Computed values

Compound	Symmetry	System	Method	Remark	Result
alpha-alumina	-	La-on-Al substitution adjacent to a Zn-on-Al substitution, charge 0, spin 1/2, about C1 symmetry, nucleus: O with 2 Al at 1.87 to 1.91 Å, 1 Zn at 2.06 Å, 1 O at 2.14 Å and 1 La at 2.19 Å, 2.14 Å from the atom with the most spin	HSE06	-	isotropic ¹⁷O hyperfine coupling a -78.0 MHz; axial ¹⁷O hyperfine coupling b (A∥ = a + 2b) -58.9 MHz; quadrupole coupling eQVzz/h of ¹⁷O -5.36 MHz; field-gradient asymmetry η 0.71; net spin on the atom (in its Voronoi cell) 0.347 electrons; net s spin on the atom (in its PAW sphere) 0.012 electrons
HfZrO4	Pc	La on Hf's site next to a vacancy of O, polar orthorhombic phase, Hf and Zr in alternate (001) planes, charge -2, spin 1/2, on the O site with 2 Hf and 1 Zr at a mean 2.11 Å, about C1 symmetry, nucleus: Zr with 6 O at 2.05 to 2.38 Å, 5.06 Å from the atom with the most spin	HSE06	hardly checked against measurements for such a metal; the orbital term is left out, and may be large; the isotropic part lacks core polarization	axial ⁹¹Zr hyperfine coupling b (A∥ = a + 2b) 1.21 MHz
bare Ir(111) surface	-	ordered monolayer of the phosphonic acid C11H25O4P (R-PO(OH)2 → RPO3H* + ½ H2, R = 11-hydroxyundecyl), Γ = 3.93 molecules nm⁻², 1/cell	rev-vdW-DF2	this kind of calculation missed its lab check	monolayer thickness (from the uncoated surface's top atom to the molecules', not counting H) 13.3 Å
amorphous In-Ga-Zn-O (In:Ga:Zn = 1:2:1)	-	Zn atom (bonded to 4 O; 3.97 Å from the defect) at interstitial H (charge +1; as a hydroxyl; nearest metals Zn at 2.3 Å, In at 2.4 Å, Ga at 2.6 Å, In at 2.6 Å and Ga at 2.8 Å)	LAK on r²SCAN geometries	such values missed their lab check; a learned potential made the glass	quadrupole coupling C_Q of ⁶⁷Zn 25.2 MHz
clean Cu(111) surface	-	C atom (in C2H6N; bonded to 3 H and N; one of 2 alike) of reacted Sn(NMe2)4 (split into C6H18N3Sn (on Cu) and C2H6N (on Cu)), coverage = 0.67/nm2	RPBE ΔSCF on r²SCAN+rVV10 geometries	not checked against measurements; other products may be lower	core-level C 1s binding-energy shift (relative to C bonded to 3 H and N in gaseous Sn(NMe2)4, after adding the adsorbate-free surface's work function) -1.31 eV
amorphous In-Ga-Zn oxide (In:Ga:Zn = 1:3:2)	-	In atom (neighbours O at 2.07, 2.07, 2.16, 2.18 and 2.26 Å; nearest metal Ga at 2.89 Å; 5.34 Å from the defect) at an O vacancy holding one H (charge 0; as H on metal; the missing O was bonded to 2 Ga and 1 Zn; nearest metals Ga at 2.0 Å, Zn at 2.0 Å, Ga at 2.1 Å, Ga at 3.4 Å and Zn at 3.9 Å)	r2SCAN	not checked against measurements; a learned potential made the glass; this method's Ga and In couplings were 30 to 70% too small in two measured radicals; the isotropic part lacks core polarization; this form is never the stable one in HSE06	isotropic ¹¹⁵In hyperfine coupling 78.8 MHz; principal ¹¹⁵In hyperfine value (smallest in size) 77.5 MHz; principal ¹¹⁵In hyperfine value (middle in size) 78.2 MHz; principal ¹¹⁵In hyperfine value (largest in size) 80.9 MHz
HfO<sub>2</sub> (polar orthorhombic Pca2₁) doped with Y on 12.5% of the cation sublattice and charge-balanced by vacancies on 3.12% of O sites	-	(001) layer under equibiaxial strain of 0%, one Hf<sub>28</sub>Y<sub>4</sub>O<sub>62</sub> special quasi-random cell, domain-wall-free polarization reversal through the tetragonal phase	r²SCAN+rVV10	the tetragonal structure is distorted	mean travel of the anions relative to the cations 0.412 Å; effective charge of an anion over its travel -1.98 e
thermal ALD of Pt on Pt(111) from Pt(CH3)3Cp, then chd	-	doses: 10 Pa for 2 s then 100 Pa for 10 s, with 5 s purges, chd: 1,3-cyclohexadiene	a mean-field microkinetic model on optB88-vdW//rev-vdW-DF2 (worse than guessing on published processes)	this model missed its lab check; the precursor already loosens a ligand as it lands; the model has no sink for the precursor's carbon, so any that stays limits growth; no growth of Pt, with solid C favoured; that may be false, as this functional puts deposition too far uphill; a gap in growth may be false, as a full layer can jam in the model	net Pt growth per cycle (200 °C) 0.00 atoms/nm²; net Pt growth per cycle (300 °C) 0.0082 atoms/nm²
cubic tungsten mononitride	Pm-3m	Sc-on-W substitution, Δμ<sub>i</sub> ≤ 0 and vacancy E<sub>f</sub> ≥ 0 as the only bounds on the rich limits, no limits from other compounds	PBEsol on r²SCAN geometries	not checked against measurements	solution energy (W-rich, Sc from bulk Sc) -0.58 eV; solution energy (N-rich, Sc from bulk Sc) -1.67 eV
rhombohedral lanthanum aluminate	R-3c	vanadium-on-Al substitution, net magnetization 0 μB (q = +2), 1 μB (q = +1)	r2SCAN	such values missed their lab check	emission width at 0 K (electron capture at charge +2) 0.49 eV
H<sub>2</sub>(ads) → 2 H(ads) on Mo(110) covered with 12.5 NH nm⁻²	-	supercell area of 1.12 nm²	RPBE//rev-vdW-DF2	-	activation barrier from the adsorbed reactant 0.24 eV; reverse activation barrier from the separately adsorbed products 0.68 eV; energy of the transition state relative to the gas-phase reactant 0.25 eV
c-silicon	-	Au on a lattice site adjacent to Bi on a lattice site, net magnetization 0 μB (q = 0), 1 μB (q = -1)	HSE06	the spin is unsure; such values missed their lab check	emission width at 0 K (electron capture at charge 0) 0.09 eV; emission width at 0 K (hole capture at charge -1) 0.09 eV
excess Ti atom in non-crystalline AlN	-	q = +2, average of the lowest-energy sites of the cells	r2SCAN	a learned potential made the glass	Bader charge of Ti 1.78 e; net spin moment 0.0 μB
Si0.5Ge0.5(100)-(2×1), with one Cl on each dimer atom	-	Cl atom (bonded to Si of the surface; Cl-surface Si 2.11 Å) of reacted Cl2 (split into 2 × Cl (on Si)), coverage 0.82 per nm²	r²SCAN+rVV10	one random arrangement of the alloy; other products may be lower	height above the adsorbate-free surface's top heavy atom -2.1 Å
an O vacancy with added F near the interface of Al-doped HfO2/SiO2 on Si(001)	-	0.5 Å into the amorphous SiO2 from interface 2, the first interface of SiO2 with HfO2	r2SCAN	one site in one model; not checked against measurements	binding energy (positive if bound) relative to a free F atom (charge 0 before and after) 3.69 eV
wurtzite ZnO	P63mc	Ag on Zn's site next to S on O's site, charge 0, spin 1/2, about C3v symmetry, nucleus: Ag with 3 O at 2.19 to 2.21 Å and 1 S at 2.32 Å, part of the defect and with the most spin	HSE06	transition-metal guests' couplings missed their lab check; the orbital term is left out, and may be large	isotropic ¹⁰⁷Ag hyperfine coupling a 89.0 MHz; axial ¹⁰⁷Ag hyperfine coupling b (A∥ = a + 2b) -29.2 MHz
hydroxylated (101) surface of α-cristobalite SiO<sub>2</sub>, 4.9 OH nm⁻², all single silanols	-	reaction O-Ni(acac)* + H2S → O-Ni(SH)* + Hacac (co-reactant's ligand exchange; following O-H* + Ni(acac)2 → O-Ni(acac)* + Hacac; the grafted Ni is bonded to one O and one OH of the surface), 1.63 nm² supercell	transition-state theory on r²SCAN+rVV10	this method missed its lab check on barriers; the products lie above the transition state	log10 of the rate of crossing the barrier in s⁻¹ (from the gas at 1 Torr, per free site, 100 °C) 4.4; log10 of the rate of crossing the barrier in s⁻¹ (from the gas at 1 Torr, per free site, 200 °C) 3.9; log10 of the rate of crossing the barrier in s⁻¹ (from the gas at 1 Torr, per free site, 300 °C) 3.5; log10 of the rate of crossing the barrier in s⁻¹ (from the gas at 1 Torr, per free site, 400 °C) 3.3; log10 of the rate constant of crossing the barrier in s⁻¹ (from the adsorbed state, 100 °C) 7.9; log10 of the rate constant of crossing the barrier in s⁻¹ (from the adsorbed state, 200 °C) 8.9
monoclinic HfO2	P21/c	C on O's site next to La on Hf's site, on the O site with 4 Hf neighbours at a mean 2.20 Å, net spin 0 μB at charge -1 and 1 μB at charge -2, in a metastable form at charge -2	DD-r²SCAN + one-dimensional multiphonon theory with HSE06 coupling	a lower electronic state was found; from an extrapolated curve; such values missed their lab check badly, and real capture can be far faster	direct multiphonon capture cross-section at 300 K (electron capture at charge -1) 3.4e-17 cm²
clean monoclinic ZrO<sub>2</sub>(-111) surface	-	surface Zr atom (bonded to 6 O, and to S of the adsorbate; 1.3 Å below the adsorbate-free surface's top heavy atom) beside reacted MeSH (split into CH3S (on Zr) and H (on O)), coverage = 0.75/nm2	r²SCAN on r²SCAN+rVV10 geometries	other products may be lower	Bader charge of Zr (ground state) 2.59 e; Bader charge of Zr (with the core hole, counting its charge) 2.58 e
4-layer GaSe with AbbA BccB CbbC BccB stacking	-	anion positions in capital letters, lowest atomic plane first	HSE06 on r²SCAN+rVV10 geometries	not checked against measurements	share of the conduction band minimum on layer 1 from the bottom 20 %; share of the conduction band minimum on layer 2 from the bottom 32 %; share of the conduction band minimum on layer 3 from the bottom 30 %; share of the conduction band minimum on layer 4 from the bottom 18 %
amorphous Al2O3 on bixbyite In2O3(001)	-	O atom (bonded to 1 H at 0.97 Å and 2 Al at 1.83 to 1.90 Å; bonded to the added H; 1.7 Å into the amorphous Al2O3 from the interface) at W on In's site with added H (charge +4; at the interface) in a stack	HSE06	one small model of the interface; includes a wider rearrangement of the stack	intrinsic-atomic-orbital (IAO) charge of O (ground state) -0.77 e
interstitial O near the interface of amorphous HfO2 on amorphous SiO2	-	5.0 Å into the amorphous SiO2 from interface 1, bonded to 1 O + 1 Si at charge 0, bonded to 2 Si at charge -2	HISS	one site in one model; a metastable level in HSE06; the same calculation in HSE06 missed its lab check	transition level above valence band of amorphous HfO2 (0/-1) 4.09 eV; transition level above valence band of amorphous HfO2 (-1/-2) 4.21 eV
cubic diamond (carbon)	-	N on a lattice site adjacent to O on a lattice site, charge 0, spin 1/2, about Cs symmetry, nucleus: C with 4 C at 1.53 to 1.55 Å, 2.33 Å from the atom with the most spin	PBEsol on HSE06 geometries	-	isotropic ¹³C hyperfine coupling a 26.7 MHz; axial ¹³C hyperfine coupling b (A∥ = a + 2b) 2.78 MHz; net spin on the atom (in its Voronoi cell) 0.026 electrons
polar orthorhombic (Pca21) Hf0.5Zr0.5O2 with Sr on 6.25% of the cation sites and Nb on 12.5% of the cation sites	-	stress-free, one quasi-random Hf13Zr13Nb4Sr2O64 cell, lowest unconstrained path found for polarization reversal in 32 formula units	PBEsol	not checked against measurements; its saddle is one of uniform reversal	switching barrier 26.4 meV per formula unit